Computed values

When CoAgCu2 (11-20) in #160 (6.5 Å film) is calculated with DFT (PBEsol), the E_vac − E_F is 4.46 eV.

When La5PSe4 (100) in #139 (8.5 Å film) is calculated with r2SCAN meta-GGA, the E_vac − E_F is 2.35 eV.

We ran r2SCAN+SOC on the (110) surface of CaYPt2 in P4/mmm (9.8 Å film) and found that its E_vac − E_F is 3.13 eV.

We ran DFT (PBEsol) on a (010) thin film of ReFeP (about 8 Å thick, with Cr for the outermost Fe) and found that its E_vac − E_F is 4.54 eV.

When Ti2FePt (110) in #123 (4.0 Å film) is calculated with HSE06 hybrid DFT, the E_vac − E_F is 4.28 eV.

When MnBiO4 (010) in #65 (10.1 Å film) is calculated with r2SCAN+rVV10, the E_vac − E_F is 6.14 eV.

We ran r2SCAN+SOC on Ti2MoAl3 (100) in #65 (6.1 Å film) and found that its E_vac − E_F is 4.30 eV.

When Ba2AuO4 (001) in #139 (19.3 Å film) is calculated with DFT-LDA (remark: doubtful), the E_vac − E_F is 3.52 eV.

When the (11-20) surface of YZr2N3 in P-3m1 (9.8 Å film) is calculated with r2SCAN+SOC, the E_vac − E_F is 2.79 eV.

When the (10-10) surface of Nb2CuZn3 in P63/mmc (4.3 Å film) is calculated with r2SCAN meta-GGA, the E_vac − E_F is 4.15 eV.

We ran rev-vdW-DF2 on Mg3Pd2In (110) in #123 (4.4 Å film) and found that its E_vac − E_F is 3.95 eV.

When a sheet of WMo2O8 is calculated with AM05, the E_vac − E_F is 5.62 eV.